DFT results

Hf2ZrC3 [P-3m1]; r²SCAN; bulk modulus B: 240 GPa
MnTi2S6 [C2/m, no. 12]; r2SCAN+rVV10; mass density: 3.26 g/cc; formation energy with respect to competing phases: 25 meV/atom; atomization energy per atom: 4.78 eV atom⁻¹
La9Co2Pb3 [P-3m1, no. 164]; r2SCAN, from the optical spectrum; plasma frequency of the conduction electrons: 2.41 eV
PdTeI2 [P-1, no. 2]; HSE06; calculated electronic band gap: 0.6 eV
Nb3Se2 [I4/mmm, no. 139]; r²SCAN; elastic shear modulus: 36 GPa; Young's modulus (Y): 89 GPa
TiCuGa2 [P4/mmm]; r2SCAN with the coupling to phonons; Sommerfeld constant from r2SCAN with any spin-orbit coupling correction included: 4.36 mJ/(mol K²)
Rb3DyV2O8 [P-3m1, no. 164]; HSE06 (remark: 4f levels left out); calculated min. direct gap: 5.11 eV
Li3LaAs2 [P-3m1, no. 164], (01-11) slab; r2SCAN+rVV10; surface energy: 0.8 J m-2